Calculated properties

At the DFT (LDA) level, neutral V_Sb (next to 2 Al and 2 In) in AlIn3Sb4 (Amm2) (32 atoms/cell) (remark: doubtful) shows a total spin moment ms of the cell of 0.319 μB and a maximum site-projected spin moment of 0.015 μB.
At the DFT (LDA) level, neutral Ba_i in CrBaSeO6 (C2) (27 atoms/cell) shows a total spin moment ms of the cell of 7.929 μB and a maximum site-projected spin moment of 2.456 μB.
At the DFT-PBEsol level, Zn substituting for Li in LiBaOH (P4/nmm) (1 in 8) (remark: doubtful: the moment doesn't fit the electron count, so bands are partly filled on this k-mesh) shows a total spin moment ms of the cell of 0.778 μB and a maximum site-projected spin moment of 0.079 μB.
According to optB88-vdW, I substituting for Po in K3TaSe2Po2 (Fmm2) (1 in 8) has a total spin moment ms of the cell of 1 μB and a maximum site-projected spin moment of 0.549 μB.